Simulation summary

When CaMn(CO3)2 (R-3) is calculated with r²SCAN+U, the bulk modulus K is 96 GPa.

When orthorhombic intermetallic Zr$_6$MoZn$_5$ (Cmmm, no. 65) is calculated with r2SCAN, the bulk modulus K is 119 GPa.